Crystal & Case & Functional & Distance from the F atom to its nearest neighbour, Hf (charge +1) [Å] & Distance from the F atom to its nearest neighbour, Hf (charge -1) [Å] \\
\hline
ferroelectric orthorhombic hafnium oxide & F in an interstitial position & DD-RSH-CAM & 2.05 & 2.15 \\